Simulation summary

[HSE] ZnSnP₂(100) (I4̄2d) deposited on AlInAs₂(001) (P4̄m2) [zincblende (100)], coincidence cell 3 (remark: not checked against measurements): valence band offset E_v(ZnSnP₂) − E_v(AlInAs₂) = -0.10 eV
[r²SCAN] tetragonal HfO₄Sn in I4̄m2: polaron-renormalised hole mass = 9.7 mₑ
[r²SCAN] rhombohedral Se₂SnTi in R3̄m: daylight transmittance of a 10 nm film = 36 %
[r2SCAN + spin-orbit coupling] monoclinic Fe₃NiP₈ in P2/m: magnetocrystalline anisotropy K = 0.011 MJ/m³, magnetic anisotropy ΔE = 0.0054 meV per magnetic atom
[r2SCAN+rVV10] monoclinic AuBaLiS₂ in P2/c: EFG tensor eigenvalue V_zz for Au = -56.4 ×10²¹ V/m², asymmetry parameter of the electric field gradient at Au = 0.16, unsigned quadrupole coupling constant (QCC) of Au = 746 MHz, max. NQR freq. (Au) = 374 MHz
[r2SCAN + spin-orbit coupling] cubic Mg₃MnS₄ in P4̄3m: Mn orbital magnetic moment (spin quantization axis along a) = 0.005 μB, Mn orbital magnetic moment (spin quantization axis along b) = 0.005 μB
[r2SCAN+rVV10] monoclinic AuBiS₂ in P2/c: unsigned quadrupole coupling constant (QCC) of Au = 649 MHz, max. NQR freq. (Au) = 326 MHz
[r²SCAN] cubic CoGaMnV in P4̄3m: bulk modulus = 84.1 GPa
[r2SCAN with HSE06 band edges] rock-salt OSr in Fm3̄m, N_O defect, under the most favorable growth conditions for the defect: defect formation energy at mid-gap = 1.16 eV
[r²SCAN] orthorhombic Ag₃Au₂Cu₂ in Cmmm: EFG tensor eigenvalue V_zz for Au = -13.6 ×10²¹ V/m², asymmetry parameter of the electric field gradient at Au = 0.18
[r2SCAN + spin-orbit coupling] tetragonal Ba₈Bi₄H₂O in I4/mmm (remark: The undoped crystal's own electrons and holes change the coefficient by 10 μV/K or more up to 10¹⁸ per cm³ at 600 K and up to 10¹⁹ at 900 K, and the second set's often at heavier doping and lower temperature too. Those values hang on the gap, and on giving electrons and holes the same relaxation time. r2SCAN usually makes a gap too narrow): a-axis Seebeck coefficient α_a (undoped, T = 300 K) = 1 μV/K, intrinsic Seebeck coefficient along the c axis at room temperature = -243 μV/K, intrinsic Seebeck coefficient along the c axis at 600 K = -110 μV/K
[r²SCAN] orthorhombic H₇K₃Os in Fmm2, Mössbauer signal from 189Os nuclei: quadrupole coupling eQV_zz at the Os site = -9.99 mm/s, EFG tensor eigenvalue V_zz for Os = -14.0 ×10²¹ V/m², asymmetry parameter of the electric field gradient at Os = 0.11
[r2SCAN with HSE06 band edges] monoclinic Ga₂O₄Sr in P2₁, Mg_Ga defect, 2a site (0.29, 0.33, 0.81), most favorable growth conditions for the defect: defect formation energy at mid-gap = 1.36 eV
[r2SCAN+rVV10] monoclinic AuBrSe₂ in Cm: EFG tensor eigenvalue V_zz for Au = 18.8 ×10²¹ V/m², asymmetry parameter of the electric field gradient at Au = 0.40, unsigned quadrupole coupling constant (QCC) of Au = 249 MHz, max. NQR freq. (Au) = 128 MHz
[r²SCAN] monoclinic B₃O₆Sb in C2, T = 300 K: lattice thermal conductivity κ_L in the a direction = 11 W m-1 K-1, lattice contribution to the b-axis thermal conductivity = 4.7 W m-1 K-1, κ_L,c = 5.2 W m-1 K-1
[r²SCAN] monoclinic NiPtZr₂ in P2₁/m: EFG tensor eigenvalue V_zz for Pt = 29.4 ×10²¹ V/m², asymmetry parameter of the electric field gradient at Pt = 0.40
[r²SCAN] orthorhombic AuBaSScSe₂ in Cmcm: unsigned quadrupole coupling constant (QCC) of Au = 54.8 MHz, max. NQR freq. (Au) = 28.1 MHz
[r²SCAN] monoclinic Ag₂AuMg₈ in C2/m (remark: metallic, and in good metals electrons carry most of the heat): longitudinal elastic wave velocity (v_l) = 4.34 km/s, transverse sound velocity = 2.37 km/s, mean sound speed = 2.64 km/s, Θ_D = 290 K, κ_min = 0.69 W m-1 K-1
[r²SCAN] monoclinic O₆OsPb₂ in P2₁/c: N(E_F) including spin-orbit coupling = 0.014 per eV per atom
[r2SCAN with HSE06 band edges] monoclinic Ca₂HfO₆Zr in P2₁/c, Zr_Hf defect, under the most favorable growth conditions for the defect (remark: further charges may be stable): defect formation energy at mid-gap = 0.00 eV
[r²SCAN] orthorhombic Ba₃LaO₄ in Pmn2₁: calculated VBM–CBM gap = 0.2 eV
[HSE] trigonal AgCl₉Mg₂Rb₃ in P3̄m1: calculated VBM–CBM gap = 0.3 eV
[r²SCAN] monoclinic IrMn₃Nb₂ in C2: enthalpy of formation = -0.3 eV atom⁻¹
[r2SCAN + spin-orbit coupling] cubic IrMnZn₂ in Fm3̄m: orbital magnetic moment of manganese with spins along [1 1 1̄] = 0.036 μB, orbital magnetic moment of manganese with spins along [1 1̄ 0] = 0.040 μB